Simulation summary

At the HSE06 level, LiBrF4 (P4/nmm) shows a theoretical band gap of 4.78 eV.
At the HSE06 level, K2Ru2O3(PO4)2 (R32) shows a theoretical band gap of 2.17 eV.